First-principles data

| Crystal | Case | Functional | Remark | Result |
|---|---|---|---|---|
| AlN | C_N-Sc_Al associate, charge 0, spin 1/2, about C3v symmetry, nucleus: N with 4 Al at 1.88 to 1.90 Å, 2.93 Å from the atom with the most spin, mean of 3 alike | r2SCAN on HSE06 geometries | - | ¹⁴N NQCC -0.11 MHz; site spin magnetisation (Voronoi-cell integration) 0.047 electrons |
| hexagonal BN | Be_B defect, at the measured lattice, charge 0, spin 1/2, about C2v symmetry, nucleus: N with 3 B at 1.44 to 1.47 Å, 4.45 Å from the atom with the most spin | PBEsol on HSE06 geometries | the sign means little, as η is near 1 | ¹⁴N NQCC 0.77 MHz |